Compound & Space group & Method & Formation energy [eV/atom] \\
\hline
WAl$_{6}$Ge & Pm-3 & r²SCAN & -0.08 \\